{"compound": "adsorbed PF3 on the Mo–Si-terminated t-MoSi2(110) surface (t = tetragonal)", "method": "detailed balance with unit sticking on rev-vdW-DF2", "remark": "this method missed its lab check on binding energies", "log10 k_des(200 °C) in s⁻¹": -1.3, "log10 k_des(300 °C) in s⁻¹": 1.8, "log10 k_des(400 °C) in s⁻¹": 3.9}
{"compound": "AlH3(N(CH3)3) adsorbed on Al/Ru-terminated RuAl(110)", "method": "detailed balance with unit sticking on rev-vdW-DF2", "remark": "this method missed its lab check on binding energies", "log10 k_des(200 °C) in s⁻¹": -21.8, "log10 k_des(300 °C) in s⁻¹": -15.1, "log10 k_des(400 °C) in s⁻¹": -10.4}
{"compound": "AlFI2 on Al-terminated Ni2Al3(10-11)", "method": "detailed balance with unit sticking on rev-vdW-DF2", "remark": "this method missed its lab check on binding energies", "log10 k_des(200 °C) in s⁻¹": -11.8, "log10 k_des(300 °C) in s⁻¹": -6.8, "log10 k_des(400 °C) in s⁻¹": -3.4}
{"compound": "Al(CH3CH(CH2)CH3)2(Me-amd) adsorbed on Al/Cu-terminated η2-CuAl(001) (axes b < c < a)", "system": "Me-amd: N,N'-dimethylacetamidinate", "method": "detailed balance with unit sticking on optB88-vdW//rev-vdW-DF2", "remark": "the same calculation in rev-vdW-DF2 missed its lab check on binding energies; some starts fell apart, so it may be short-lived", "log10 k_des(200 °C) in s⁻¹": -1.7, "log10 k_des(300 °C) in s⁻¹": 2.5, "log10 k_des(400 °C) in s⁻¹": 5.4}
{"compound": "CH3NH2 on Si-terminated Mo5Si3(110)", "method": "detailed balance with unit sticking on r2SCAN+rVV10//rev-vdW-DF2", "remark": "the same calculation in rev-vdW-DF2 missed its lab check on binding energies", "log10 k_des(200 °C) in s⁻¹": 5.2, "log10 k_des(300 °C) in s⁻¹": 7.1, "log10 k_des(400 °C) in s⁻¹": 8.5}
{"compound": "Al(CH3CH(CH2)CH3)2(acac) adsorbed on Al/Cu-terminated θ-CuAl2(101)", "system": "acac: acetylacetonate", "method": "detailed balance with unit sticking on rev-vdW-DF2", "remark": "this method missed its lab check on binding energies", "log10 k_des(200 °C) in s⁻¹": 8.1, "log10 k_des(300 °C) in s⁻¹": 10.3, "log10 k_des(400 °C) in s⁻¹": 11.8}
{"compound": "cyclo-C(CH2CH3)CH2CH2CH2CH adsorption structure on Rh(100)", "method": "detailed balance with unit sticking on optB88-vdW//rev-vdW-DF2", "remark": "the same calculation in rev-vdW-DF2 missed its lab check on binding energies", "log10 k_des(200 °C) in s⁻¹": 0.3, "log10 k_des(300 °C) in s⁻¹": 3.4, "log10 k_des(400 °C) in s⁻¹": 5.5}
{"compound": "Al(C2H5)2(EtCp) adsorbed on Al-terminated NiAl(100)", "method": "detailed balance with unit sticking on r2SCAN+rVV10//rev-vdW-DF2", "remark": "the same calculation in rev-vdW-DF2 missed its lab check on binding energies; an adsorbate's ring lies on the surface, and has nearly left its metal; some starts fell apart, so it may be short-lived", "log10 k_des(200 °C) in s⁻¹": -12.1, "log10 k_des(300 °C) in s⁻¹": -6.4, "log10 k_des(400 °C) in s⁻¹": -2.4}